First-principles data

With harmonic transition-state theory on r²SCAN+rVV10//rev-vdW-DF2, we obtain for the reaction Ru(dmbd)(CO)3* → Ru(CH3C(CH2)C(CH2)CH2)(CO)3* + H* on Ru(10-15) precovered with 1.2 dmbd per nm² (1.69 nm² cell, dmbd: 2,3-dimethylbutadiene) (remark: the same calculation in rev-vdW-DF2 missed its lab check on clean surfaces' barriers; may be too fast, as any rise to the separated fragments isn't counted) a decadic logarithm of the reactive sticking coefficient at 300 °C in the absence of blocking by the layer of 0.0.
Calculations on the conversion of surface-bound CH3OH to surface-bound CH3O and one H adatom on Rh(111) with acac preadsorbed at an areal density of 1.3 nm⁻² (1.57 nm² cell, acac: acetylacetonate) with harmonic transition-state theory on rev-vdW-DF2 (remark: this method missed its lab check on clean surfaces' barriers; any barrier to entering the layer is left out) yield a decadic logarithm of the reactive sticking coefficient at 300 °C in the absence of blocking by the layer of -3.1.
Calculations on CH3OH(a) → CH3(a) + OH(a) on Mo(110) precovered with 1.8 × 10¹⁴ CH2CHCHCH2/cm² (A = 1.12 nm²) with harmonic transition-state theory on optB88-vdW//rev-vdW-DF2 (remark: the same calculation in rev-vdW-DF2 missed its lab check on clean surfaces' barriers; the layer has a lower arrangement that the search missed; any barrier to entering the layer is left out) yield a decadic logarithm of the reactive sticking coefficient at 300 °C in the absence of blocking by the layer of -3.5.
With harmonic transition-state theory on optB88-vdW//rev-vdW-DF2, we obtain for the reaction Ir(hfac)(CO)2* → Ir(CO)2* + hfac* on Ir(211) precovered with 7.7 CO per nm² (1.82 nm² cell, hfac: hexafluoroacetylacetonate) (remark: the same calculation in rev-vdW-DF2 missed its lab check on clean surfaces' barriers; only an estimate, as no saddle converged; may be too fast, as any rise to the separated fragments isn't counted) a decadic logarithm of the reactive sticking coefficient at 300 °C in the absence of blocking by the layer of 0.0.